* gas-phase reaction ZnH(vinyl) → ZnH + vinyl: a collision-limit estimate on PBE0-D3(BJ) (remark: not checked against measurements) log10 of the upper-bound first-order rate constant (s⁻¹) in the high-pressure limit at 200 °C -17.9, log10 of the upper-bound first-order rate constant (s⁻¹) in the high-pressure limit at 300 °C -11.7, log10 of the upper-bound first-order rate constant (s⁻¹) in the high-pressure limit at 400 °C -7.3
* BN adsorbed on Si-terminated TiSi2(111) (Strukturbericht C54): rev-vdW-DF2 (remark: the surface itself rearranges) smallest bond length between B of the adsorbate and Si of the surface 2.04 Å, smallest bond length between B of the adsorbate and Ti of the surface 2.26 Å, smallest bond length between N of the adsorbate and Si of the surface 1.75 Å, smallest bond length between N of the adsorbate and Ti of the surface 2.11 Å, adsorbate B–N bond length 1.41 Å
* indium gallium zinc oxide (R3m), erbium dopant on a zinc site, ordered host, defect charge +1, carrier scattering of phonons omitted, direction-averaged: PBEsol (partly with r²SCAN force constants) + T-matrix and Boltzmann transport (remark: the same calculation in r2SCAN missed its lab check on dopants that give free carriers; the defect's scattering is probably a little low; the real, disordered material conducts heat much less well) lattice thermal conductivity (LTC) with 1 × 10^17 defects/cm^3 at T = 300 K 23.2 W/m·K, lattice thermal conductivity at 300 K for a defect concentration of 1 × 10¹⁸ cm⁻³ 23.1 W/m·K, 300 K lattice thermal conductivity at a defect density of 1E19 cm-3 21.9 W/m·K, κph (T = 300 K, N_def = 1 × 10²⁰ cm⁻³) 17.3 W/m·K, phononic thermal conductivity at 300 K with 1 × 10²¹ defects per cubic centimetre 9.69 W/m·K
* methylated a-SiO2 representing SiOCH, with surface densities of 2.8 nm⁻² for Si-CH3 and 1.4 nm⁻² for OH, reaction Ru(tmm)(CO)3 → Ru(tmm)(CO)2* + CO (Ru(tmm)(CO)3 = tricarbonyl(trimethylenemethane)ruthenium) at a full inhibitor layer of HCOOH (bound by HCOOH + OH* → CHO2* + H2O; 1.4 per nm²), less one molecule per cell,, 1.45 nm² supercell, gas pressure 10 Pa: transition-state theory on optB88-vdW//r²SCAN+rVV10 (remark: not checked against measurements; an unconfirmed saddle; one patch of a glass that a learned potential made; the slab may have a lower form; with estimated vibrations) Arrhenius parameter Ea for the rate constant from the adsorbed state at 250 °C 1.69 eV, log10 of the rate constant from the adsorbed state in s⁻¹ at 250 °C -3.2, log10(k_−1/s⁻¹) for the reverse step at 250 °C 9.4, log10 of the reactive sticking probability at 250 °C -15.3
* amorphous multicomponent oxide with In, Ga and Zn cations in a mole ratio of 10:1:1, O atom (bonded to 3 In and 1 Zn; 3.51 Å from the defect) at an O vacancy holding one H (charge -1; as H on metal; the missing O was bonded to 4 In; nearest metals In at 1.7 Å, In at 1.9 Å, In at 2.2 Å, In at 3.1 Å and In at 3.7 Å): DFT (r2SCAN) (remark: not checked against measurements; a learned potential made the glass; it may ionize in a larger cell; metals trap two of the electrons, and in HSE06 such forms are almost never as stable as charge +1; without the cell's charged background, about 0.2 eV higher per unit of positive charge; with the core hole its sign may differ) ΔEB(O 1s, initial state) with respect to the pristine-film O average 0.26 eV, initial-state contribution to the O 1s binding energy shift, referenced to the same atom with no defect present 0.09 eV
* amorphous multicomponent oxide with In, Ga and Zn cations in a mole ratio of 1:2:1, In atom (bonded to 5 O and 1 H; to 5 O without the defect; 1.95 Å from the defect) at an O vacancy holding two H (charge +2; as one H on metal and a hydroxyl; the missing O was bonded to 1 In, 2 Ga and 1 Zn; nearest metals Zn at 1.8 Å, In at 2.0 Å, Ga at 2.4 Å, Ga at 2.8 Å and Ga at 3.2 Å): DFT (r2SCAN) (remark: such values missed their lab check, which had only other elements; a learned potential made the glass; includes a lasting rearrangement of the glass; the sign means little, as η is near 1) ¹¹⁵In NQCC (C_Q) 103 MHz, ηQ 0.93
* the gas-phase reaction PdMe2(tmeda) → PdMe(tmeda) + Me, tmeda: tetramethylethylenediamine: a collision-limit estimate on CCSD(T)//PBE0-D3(BJ) (remark: not checked against measurements) log10 of the upper-bound first-order rate constant (s⁻¹) in the high-pressure limit at 200 °C -10.4, log10 of the upper-bound first-order rate constant (s⁻¹) in the high-pressure limit at 300 °C -5.2, log10 of the upper-bound first-order rate constant (s⁻¹) in the high-pressure limit at 400 °C -1.6
* cleavage of one H atom from adsorbed CNH to form CN* and H* on the Sc/Si termination of ScSi(010) (axes chosen so that c < a < b): rev-vdW-DF2 (remark: this method missed its lab check) ETS − EIS, with the adsorbed reactant as initial state 1.13 eV